Calculated properties

With HISS, we obtain for V_Si near the fully strained Si0.75Ge0.25/Si(001) heterointerface (3.4 Å into the Si0.75Ge0.25 from interface 1, at a site bonded to 4 Si, Fermi level at the VBM of Si0.75Ge0.25, against Si) (remark: one site in one model; not checked against measurements) a defect formation energy in charge state +2 of 4.64 eV, a defect formation energy in charge state +1 of 4.47 eV and a defect formation energy in charge state -2 of 5.74 eV. Calculations on Mo(CH3)Cl4 on the (111) surface of molybdenum with r2SCAN+rVV10//rev-vdW-DF2 (remark: the same calculation in rev-vdW-DF2 missed its lab check; some starts fell apart, so it may be short-lived) yield a formation energy relative to Mo(s), CH4(g), HCl(g) and H2(g) of -6.82 eV. With hybrid DFT (HSE06), we obtain for near-interfacial V_O in an amorphous HfO2/InGaZn4O7 bilayer, both layers amorphous (mixed Ga/Hf/Zn coordination (1/1/1), 0.6 Å inside a-InGaZn4O7 from interface 1, EF at the top of the a-InGaZn4O7 valence band, μ set by molecular O2) (remark: one site in one model; a nearby site is lower; a lower state of another sort isn't counted; includes a wider rearrangement of the stack; not converged with the cell's size; a lower structure may be missing; not checked against measurements) a defect formation energy in charge state +2 of -1.34 eV. With rev-vdW-DF2, we obtain for SiN(C(CH3)(NCH3))(CH3)(ads) on Ir(111) (remark: this method missed its lab check) a ΔE_form (ref. CH4(g), NH3(g), SiH4(g), H2(g)) of 1.41 eV. With rev-vdW-DF2, we obtain for Co(CO) adsorbed on (100)-oriented CoSi with Co/Si termination after predeposition of 12.8 Si atoms/nm² (in-plane cell area 1.17 nm²) (remark: this method missed its lab check on clean surfaces) a formation energy relative to Co(s), CH4(g), H2O(g) and H2(g) of 0.74 eV and an adsorption energy penalty vs. the clean surface (positive = weaker binding) of -0.95 eV. Calculations on interstitial N2 in amorphous In-Ga-O (In:Ga = 1:1) (site next to a void, relaxing at q = 0 to an N2 molecule with no N–metal bonds, Fermi level at the CBM, referenced to gas-phase N2) with DFT (r2SCAN) (remark: a learned potential made the glass; not checked against measurements; without dispersion; one site in one model) yield a formation energy in charge state 0 of 1.14 eV. Calculations on chain-C6 adsorbed on Ni/Si-terminated NiSi(111) (chain-C6: a chain of bare carbon atoms) with optB88-vdW//rev-vdW-DF2 (remark: the same calculation in rev-vdW-DF2 missed its lab check; the surface itself rearranges) yield a formation energy relative to CH4(g) and H2(g) of 11.20 eV. Calculations on CH3O on the (10-11) surface of ruthenium with r2SCAN+rVV10//rev-vdW-DF2 (remark: the same calculation in rev-vdW-DF2 missed its lab check) yield a formation energy relative to CH4(g), H2O(g) and H2(g) of 0.04 eV. With DFT (r2SCAN), we obtain for F occupying the oxygen site in underdense a-InGaZnO4 (ρ = 4.75 g cm⁻³) (fourfold-coordinated O site, originally 1.88 Å from Ga, 2.10 and 2.22 Å from two In, 2.47 Å from Zn, Fermi level at the bottom of the conduction band, ½F2 and ½O2 as references) (remark: a learned potential made the glass; not checked against measurements; one site in one model; may include the glass's own relaxation; in a larger cell the conduction band may take its electrons) a formation energy in charge state -1 of 0.37 eV. With RPBE//rev-vdW-DF2, we obtain for Ti(CH3)Cl/C49-TiSi2(021) (Si-terminated, a < c < b) (remark: the same calculation in rev-vdW-DF2 missed its lab check) a formation energy relative to Ti(s), CH4(g), HCl(g) and H2(g) of -1.41 eV. Calculations on interstitial F in amorphous In-Ga-Zn oxide (In:Ga:Zn = 2:1:1) (at a site where it rests at charge -1 as a fluoride ion, with F bonded to In at 2.15 Å, Zn at 2.23 Å, In at 2.24 Å, Fermi level at the conduction band minimum, against ½F2) with DD-PBE0 (remark: a learned potential made the glass; not checked against measurements; one site in one model) yield a formation energy in charge state -1 of -3.38 eV. Calculations on CNH adsorbed on Rh(111) with r2SCAN+rVV10//rev-vdW-DF2 (remark: the same calculation in rev-vdW-DF2 missed its lab check; the slab's lower magnetic state isn't used) yield a formation energy relative to CH4(g), NH3(g) and H2(g) of 1.65 eV. With r2SCAN+rVV10//rev-vdW-DF2, we obtain for CH2CH adsorbed on Si-terminated Mo3Si(110) (remark: the same calculation in rev-vdW-DF2 missed its lab check) a formation energy relative to CH4(g) and H2(g) of 2.03 eV. Calculations on CH3CH2CH2 adsorbed on Si/Ti-terminated Ti5Si3(0001) with rev-vdW-DF2 (remark: this method missed its lab check; the program warned about an electronic state) yield a formation energy relative to CH4(g) and H2(g) of 0.30 eV. Calculations on a copper adatom on the (210) face of fcc copper (without surface reconstruction) with DFT (r2SCAN) (remark: not checked against measurements; this ideal face wouldn't be stable in equilibrium) yield a formation energy with respect to the bulk of 0.01 eV. With hybrid DFT (HSE06), we obtain for a Si vacancy near the interface of SiO2 on Si(001) under 1.5% biaxial compression (2.1 Å into the Si from interface 1, at a site bonded to 4 Si, Fermi level at the VBM of Si, against Si) (remark: one site in one model; not checked against measurements) a defect formation energy in charge state +1 of 1.76 eV, a defect formation energy in charge state 0 of 2.13 eV, a defect formation energy in charge state -1 of 2.75 eV and a defect formation energy in charge state -2 of 3.69 eV. With r2SCAN+rVV10//rev-vdW-DF2, we obtain for O* on Si-terminated tetragonal WSi2(112) (remark: the same calculation in rev-vdW-DF2 missed its lab check; the surface itself rearranges) a formation energy relative to H2O(g) and H2(g) of -1.07 eV. Calculations on Ti(HN(CH3)2)CpN adsorbed on N/Ti-terminated TiN(100) with RPBE//rev-vdW-DF2 (remark: the same calculation in rev-vdW-DF2 missed its lab check) yield a formation energy relative to Ti(s), CH4(g), NH3(g) and H2(g) of 8.09 eV. With r2SCAN+rVV10//rev-vdW-DF2, we obtain for Al(hfac) adsorbed on Al-terminated θ-CuAl2(001) (hfac: hexafluoroacetylacetonate) (remark: the same calculation in rev-vdW-DF2 missed its lab check) a formation energy referenced to solid Al and gas-phase H2O, CH4, HF and H2 of 7.55 eV. Calculations on atomic P adsorbed on Co(0001) with rev-vdW-DF2 (remark: this method missed its lab check) yield a formation energy relative to PH3(g) and H2(g) of -1.53 eV. Calculations on interstitial H near the interface of Al2O3 on As-terminated In0.5Ga0.5As(001) (1.2 Å into the In0.5Ga0.5As from interface 2, the lower As-terminated (001) face of In0.5Ga0.5As against Al2O3, bonded to 1 As at charge +1, bonded to 1 As at charge -1, Fermi level at the VBM of In0.5Ga0.5As, against H2 molecules) with DFT (r2SCAN) (remark: one site in one model; includes a wider rearrangement of the stack; not checked against measurements) yield a defect formation energy in charge state -1 of 0.31 eV. With r2SCAN+rVV10//rev-vdW-DF2, we obtain for SiHBr2* on Si-terminated TiSi(210) (cell axes b < c < a) (remark: the same calculation in rev-vdW-DF2 missed its lab check) a formation energy relative to HBr(g), SiH4(g) and H2(g) of -3.20 eV. Calculations on cyclo[C(CH2)CCHCHCH] adsorbed on Al/Sc-terminated Al3Sc(111) with optB88-vdW//rev-vdW-DF2 (remark: the same calculation in rev-vdW-DF2 missed its lab check) yield a formation energy relative to CH4(g) and H2(g) of 5.83 eV. Calculations on nitrogen incorporated in place of oxygen in an amorphous Ga-Zn-O network (Ga-to-Zn ratio of 5 to 1) (O site, originally CN = 3 with r(O–Ga) = 1.79, 1.88, 1.91 Å, EC − EF = 0, w.r.t. ½N2 and ½O2) with DFT (r2SCAN) (remark: a learned potential made the glass; not checked against measurements, and a related check on crystals missed; a single hole may be bound too weakly; one site in one model) yield a formation energy in charge state 0 of 4.53 eV. With optB88-vdW//rev-vdW-DF2, we obtain for cyclo[C(CH2CH3)CH2CH2CH2CH2] adsorbed on the mixed Ru/Si-terminated (110) surface of CsCl-type RuSi (remark: the same calculation in rev-vdW-DF2 missed its lab check) a formation energy relative to CH4(g) and H2(g) of 4.69 eV. Calculations on Al(CH3CH(CH2)CH3) adsorbed on Al-terminated γ-TiAl(110) with RPBE//rev-vdW-DF2 (remark: the same calculation in rev-vdW-DF2 missed its lab check) yield a formation energy, ΔE_form, using solid Al, CH4 gas and H2 gas as references of 2.53 eV. Calculations on F on O's site in amorphous Ga-Zn oxide (Ga:Zn = 1:2) (at an O site originally bonded to Ga at 1.86 Å, Ga at 1.87 Å, Zn at 2.00 Å, Fermi level at the conduction band minimum, against ½F2 and ½O2) with DD-PBE0 (remark: a learned potential made the glass; not checked against measurements; one site in one model) yield a formation energy in charge state +1 of 0.33 eV. Calculations on Ta(CH3NCH2) surface species on an Al3Ta(110) slab with aluminum termination with optB88-vdW//rev-vdW-DF2 (remark: the same calculation in rev-vdW-DF2 missed its lab check) yield a formation energy relative to Ta(s), CH4(g), NH3(g) and H2(g) of 2.53 eV. Calculations on O_i in a-In-Zn-O (In:Zn = 2:1) (at a site where it rests at charge 0 as a peroxide ion, with O bonded to Zn at 2.03 Å, In at 2.18 Å, Zn at 2.44 Å, and O bonded to Zn at 2.09 Å, In at 2.28 Å, In at 2.56 Å, Fermi level at the conduction band minimum, against ½O2) with DD-PBE0 (remark: a learned potential made the glass; not checked against measurements, and a related check on crystals missed; one site in one model) yield a formation energy in charge state 0 of 0.66 eV and a formation energy in charge state -2 of -0.60 eV. Calculations on CNH2 adsorbed on Mo/N-terminated β-Mo2N(001) with rev-vdW-DF2 (remark: this method missed its lab check) yield a formation energy relative to CH4(g), NH3(g) and H2(g) of 0.38 eV. With DFT (r2SCAN), we obtain for F_i in a-In-Ga-O (In:Ga = 1:5) (site where it relaxes to a fluoride ion in charge state -1, F coordinated to two Ga atoms at 2.03 and 2.09 Å, EF at the CBM, relative to ½F2) (remark: a learned potential made the glass; not checked against measurements; one site in one model) a formation energy in charge state -1 of -3.22 eV. With r2SCAN+rVV10//rev-vdW-DF2, we obtain for Al(Me-amd) adsorbed on Al/Co-terminated CoAl(110) (Me-amd: N,N'-dimethylacetamidinate) (remark: the same calculation in rev-vdW-DF2 missed its lab check; the slab's lower magnetic state isn't used) a formation energy relative to Al(s), CH4(g), NH3(g) and H2(g) of 2.09 eV.